Computed values

- monoclinic Mn2VSe3 (Pm, #6), Os_Mn (8-fold site), site fraction 1/8: rVV10 a-axis lattice constant 7.126 Å, b 3.508 Å, lattice parameter c 9.788 Å, mean distance between the dopant and its 8 nearest neighbours 2.582 Å, relative change in volume per atom -1.506 %
- trigonal Zr2HfS4Se2 (P3m1, #156), La_Hf, site fraction 1/4: r2SCAN+D3(BJ) a-axis lattice constant 3.754 Å, lattice parameter c 17.68 Å, mean distance between the dopant and its 6 nearest neighbours 2.833 Å, relative change in volume per atom 1.699 %
- monoclinic Ir5Mn (P2/m, #10): PBEsol a-axis lattice constant 4.638 Å, b 2.691 Å, lattice parameter c 6.553 Å, crystal density 20.63 g/cm^3, nearest-neighbor distance averaged over all atoms 2.640 Å, angle between the a and c axes of the conventional cell 90.28 °
- tetragonal CdAl7Cu4Co2Ru2 (I4mm, #107), pair in the close arrangement: r2SCAN a-axis lattice constant 5.939 Å, lattice parameter c 23.57 Å, shortest Cd–Cd distance 2.888 Å
- monoclinic Zr2Hf3C2N3 (Cm, #8): r2SCAN a-axis lattice constant 5.637 Å, b 3.254 Å, lattice parameter c 13.40 Å
- cubic NiCdCs2F6 (Fm-3m, #225), Ga_Cd, site fraction 1/4: PBEsol (remark: not the ground state) a-axis lattice constant 8.575 Å, mean distance between the dopant and its 6 nearest neighbours 1.934 Å, relative change in volume per atom -0.459 %
- monoclinic Sn2Cd2P3Sb (C2, #5), Si_P (site 2 of 2), site fraction 1/12: r2SCAN a-axis lattice constant 13.37 Å, b 6.049 Å, lattice parameter c 6.122 Å, mean distance between the dopant and its 4 nearest neighbours 2.584 Å, relative change in volume per atom 0.287 %
- tetragonal Cu2STe (I-42d, #122): r2SCAN a-axis lattice constant 5.500 Å, lattice parameter c 10.97 Å, crystal density 5.741 g/cm^3, nearest-neighbor distance averaged over all atoms 2.311 Å, shortest interatomic contact 2.233 Å